Simulation summary

r2SCAN+rVV10 gives polar orthorhombic (Pca21) HfO2 with Er on 6.25% of the cation sites and compensating vacancies on 1.56% of the O sites (clamped to the polar phase's (001) plane at -2% biaxial strain, in its own lowest orientation, one quasi-random Hf30Er2O63 cell) (remark: not checked against measurements) a min(apc, bpc, cpc) of 4.931 Å, an intermediate pseudocubic lattice parameter of 5.139 Å and a longest pseudocubic lattice constant of 5.266 Å.